tetragonal La1 Mg2 Si2 in No. 139 / vdW-DF / formation energy: -0.5 eV per atom
monoclinic Bi2 O8 Sr1 Zr1 in No. 12 / BLYP / formation energy: -1.9 eV per atom